Computed values

Formula & Case & Functional & Remark & Result \\
\hline
short-circuited metal-insulator-metal stack (metal: Pt(111), insulator: wurtzite AlN(0001)) & 8 cation planes thick, fcc Pt strained to fit the film, single domain, with 1/3 F added for each outermost cation at its top interface, polarized toward the top interface, planes counted from the interface that the polarization points away from & r2SCAN+rVV10 & not checked against measurements; an electrode reconstructed & out-of-plane polar cation–anion displacement δ_z in cation plane 1 0.50 Å; out-of-plane polar cation–anion displacement δ_z in cation plane 2 0.58 Å; out-of-plane polar cation–anion displacement δ_z in cation plane 3 0.58 Å; out-of-plane polar cation–anion displacement δ_z in cation plane 4 0.58 Å; out-of-plane polar cation–anion displacement δ_z in cation plane 5 0.58 Å; out-of-plane polar cation–anion displacement δ_z in cation plane 6 0.58 Å \\
(0001)-oriented wurtzite Al0.67Sc0.33N between short-circuited titanium-terminated TiN(111) electrodes & 8 cation planes thick, ordered alloy with zigzag chains of the rarer cation, rock-salt TiN strained to fit the film, abrupt single-domain model, with Mo in place of the metal of the electrode's first plane at its top interface, polarized toward the top interface, planes counted from the interface that the polarization points away from & r2SCAN+rVV10 & not checked against measurements; the electrode is strained by up to 5.6% & out-of-plane polar cation–anion displacement δ_z in cation plane 1 0.63 Å; out-of-plane polar cation–anion displacement δ_z in cation plane 2 0.52 Å; out-of-plane polar cation–anion displacement δ_z in cation plane 3 0.53 Å; out-of-plane polar cation–anion displacement δ_z in cation plane 4 0.54 Å; out-of-plane polar cation–anion displacement δ_z in cation plane 5 0.54 Å; out-of-plane polar cation–anion displacement δ_z in cation plane 6 0.53 Å \\
(0001)-oriented wurtzite Ga0.67Sc0.33N between short-circuited nitrogen-terminated VN(111) electrodes & thickness 8 cation layers, zigzag-chain ordering of the minority cation, B1-VN strained to the film's in-plane lattice, single domain, abrupt interfaces, P pointing from the first layer to the last & r2SCAN+rVV10 & not checked against measurements; an electrode reconstructed & out-of-plane polar cation–anion displacement δ_z in cation plane 1 0.45 Å; out-of-plane polar cation–anion displacement δ_z in cation plane 2 0.55 Å; out-of-plane polar cation–anion displacement δ_z in cation plane 3 0.57 Å; out-of-plane polar cation–anion displacement δ_z in cation plane 4 0.58 Å; out-of-plane polar cation–anion displacement δ_z in cation plane 5 0.57 Å; out-of-plane polar cation–anion displacement δ_z in cation plane 6 0.55 Å \\
metal-ferroelectric-metal stack of (111)-oriented Pca2_1 Hf0.5Zr0.5O2 and Pt(111) electrodes at zero bias & 6 cation planes thick, ordered alloy, fcc Pt strained to fit the film, abrupt single-domain model, polarization counted from cubic fluorite, with Al in place of all the outermost cations and 1/2 O removed for each outermost cation at its top interface, polarized toward the top interface, planes counted from the interface that the polarization points away from & r2SCAN+rVV10 & not checked against measurements; an electrode reconstructed & out-of-plane polar cation–anion displacement δ_z in cation plane 1 0.14 Å; out-of-plane polar cation–anion displacement δ_z in cation plane 2 0.18 Å; out-of-plane polar cation–anion displacement δ_z in cation plane 3 0.18 Å; out-of-plane polar cation–anion displacement δ_z in cation plane 4 0.18 Å; out-of-plane polar cation–anion displacement δ_z in cation plane 5 0.18 Å \\
orthorhombic (Pca2_1) ZrO2(111) ferroelectric capacitor with Ru(0001) electrodes at zero bias & 6 cation planes thick, hcp Ru strained to fit the film, abrupt single-domain model, polarization counted from cubic fluorite, polarized from bottom to top, with one O vacancy just under cation plane 3 from the bottom (by its place in the cubic fluorite), on a site that is fourfold in the bulk, one per 46 Å², neutral cell, planes counted from the interface that the polarization points away from & r2SCAN+rVV10 & not checked against measurements & out-of-plane polar cation–anion displacement δ_z in cation plane 1 0.15 Å; out-of-plane polar cation–anion displacement δ_z in cation plane 2 0.16 Å; out-of-plane polar cation–anion displacement δ_z in cation plane 3 0.21 Å; out-of-plane polar cation–anion displacement δ_z in cation plane 4 0.20 Å; out-of-plane polar cation–anion displacement δ_z in cation plane 5 0.20 Å; out-of-plane polar cation–anion displacement δ_z in cation plane 6 0.25 Å \\
short-circuited metal-insulator-metal stack (metal: Pt(111), insulator: wurtzite Al0.67Sc0.33N(0001)) & 8 cation planes thick, ordered alloy with zigzag chains of the rarer cation, fcc Pt strained to fit the film, single domain, with 1/3 O added for each outermost cation at its top interface, polarized away from the top interface, planes counted from the interface that the polarization points away from & r2SCAN+rVV10 & not checked against measurements; an interface reacted & out-of-plane polar cation–anion displacement δ_z in cation plane 1 0.95 Å; out-of-plane polar cation–anion displacement δ_z in cation plane 2 0.54 Å; out-of-plane polar cation–anion displacement δ_z in cation plane 3 0.53 Å; out-of-plane polar cation–anion displacement δ_z in cation plane 4 0.53 Å; out-of-plane polar cation–anion displacement δ_z in cation plane 5 0.52 Å; out-of-plane polar cation–anion displacement δ_z in cation plane 6 0.52 Å \\
(0001)-oriented wurtzite Ga0.67Sc0.33N between short-circuited iridium-terminated IrAl(001) electrodes & 8 cation planes thick, ordered alloy with zigzag chains of the rarer cation, CsCl-type IrAl strained to fit the film, abrupt single-domain model, planes numbered from the interface P points away from & r2SCAN+rVV10 & not checked against measurements & out-of-plane polar cation–anion displacement δ_z in cation plane 1 0.54 Å; out-of-plane polar cation–anion displacement δ_z in cation plane 2 0.58 Å; out-of-plane polar cation–anion displacement δ_z in cation plane 3 0.57 Å; out-of-plane polar cation–anion displacement δ_z in cation plane 4 0.57 Å; out-of-plane polar cation–anion displacement δ_z in cation plane 5 0.57 Å; out-of-plane polar cation–anion displacement δ_z in cation plane 6 0.58 Å \\
(0001)-oriented wurtzite Ga0.67Sc0.33N between short-circuited hafnium-terminated HfN(111) electrodes & 8 cation planes, ordered alloy with zigzag chains of the minority cation, rock-salt HfN strained to the film, single domain, planes counted from the interface the polarization points away from & r2SCAN+rVV10 & not checked against measurements; an interface reacted & out-of-plane polar cation–anion displacement δ_z in cation plane 1 1.76 Å; out-of-plane polar cation–anion displacement δ_z in cation plane 2 0.60 Å; out-of-plane polar cation–anion displacement δ_z in cation plane 3 0.58 Å; out-of-plane polar cation–anion displacement δ_z in cation plane 4 0.58 Å; out-of-plane polar cation–anion displacement δ_z in cation plane 5 0.60 Å; out-of-plane polar cation–anion displacement δ_z in cation plane 6 0.60 Å \\
wurtzite AlN(0001) thin film sandwiched between WSi2(110) electrodes under short-circuit conditions & 8 cation planes thick, tetragonal WSi2 strained to fit the film, abrupt single-domain model, polarized from bottom to top, with one N vacancy in the outermost layer at the bottom interface, one per 75 Å², neutral cell, planes counted from the interface that the polarization points away from & r2SCAN+rVV10 & not checked against measurements; an electrode reconstructed & out-of-plane polar cation–anion displacement δ_z in cation plane 1 0.56 Å; out-of-plane polar cation–anion displacement δ_z in cation plane 2 0.59 Å; out-of-plane polar cation–anion displacement δ_z in cation plane 3 0.60 Å; out-of-plane polar cation–anion displacement δ_z in cation plane 4 0.60 Å; out-of-plane polar cation–anion displacement δ_z in cation plane 5 0.60 Å; out-of-plane polar cation–anion displacement δ_z in cation plane 6 0.60 Å \\
short-circuited metal-insulator-metal stack (metal: Mo(110), insulator: wurtzite Al0.67Sc0.33N(0001)) & 8 cation planes thick, ordered alloy with zigzag chains of the rarer cation, bcc Mo strained to fit the film, abrupt single-domain model, with 1/3 N removed for each outermost cation at its top interface, polarized toward the top interface, planes counted from the interface that the polarization points away from & r2SCAN+rVV10 & not checked against measurements & out-of-plane polar cation–anion displacement δ_z in cation plane 1 0.53 Å; out-of-plane polar cation–anion displacement δ_z in cation plane 2 0.50 Å; out-of-plane polar cation–anion displacement δ_z in cation plane 3 0.51 Å; out-of-plane polar cation–anion displacement δ_z in cation plane 4 0.51 Å; out-of-plane polar cation–anion displacement δ_z in cation plane 5 0.51 Å; out-of-plane polar cation–anion displacement δ_z in cation plane 6 0.51 Å \\